compound	symmetry	case	functional	length of the most stretched In–P bond at 0% tensile strain [Å]	length of the most stretched In–P bond at 1.2% tensile strain [Å]	length of the most stretched In–P bond at 3% tensile strain [Å]	length of the most stretched In–P bond at 6% tensile strain [Å]	length of the most stretched In–P bond at 9% tensile strain [Å]	length of the most stretched In–P bond at 12% tensile strain [Å]
InP	F-43m	uniaxial deformation normal to the (111) planes, Poisson effect suppressed	r2SCAN meta-GGA	2.558	2.576	2.605	2.660	2.727	2.811